DFT results

1. TaAs (Fm-3m): AM05+SOC theoretical bandgap 0.00 eV
2. C6H8Al2O4 (P-1), ε_[001] = +1%, uniaxial: evGW@r2SCAN theoretical bandgap 5.54 eV
3. Hf2TiS2Se4 (P-3m1): HSE06 theoretical bandgap 0.49 eV
4. MoPtPdCu (F-43m): r2SCAN theoretical bandgap 0.00 eV
5. BaCaPb (Pnma): HSE06 theoretical bandgap 0.62 eV
6. Ca3PbH2 (Cmcm): HISS theoretical bandgap 0.67 eV
7. C2N2S2Se (Pnma), (001) in-plane biaxial strain of +3.6%, no out-of-plane cell relaxation: EV93 theoretical bandgap 2.39 eV
8. MgTe (P42/mnm), +0.5% uniaxial strain along [100]: HSE06 (remark: doubtful: the k-points may have missed a band edge, or a crossing of bands) theoretical bandgap 3.28 eV; vs lab value: unstrained MgTe (phase not stated): band gap = 3.6 eV
9. theta-Al2Cu, biaxially strained by -2.4% in the (100) plane: HSE06 theoretical bandgap 0.00 eV; vs lab value: unstrained Al2Cu (Al2Cu type, I4/mcm): band gap = 0 eV (a metal, no gap)
10. Co6Ga2Al (C2/m): HSEsol theoretical bandgap 0.00 eV
11. ZnHgSSe (P3m1), -1.5% biaxial strain in the (10-10) plane: evGW0@r2SCAN theoretical bandgap 1.22 eV
12. BaMgO2 (P4/nmm): PBEsol theoretical bandgap 2.67 eV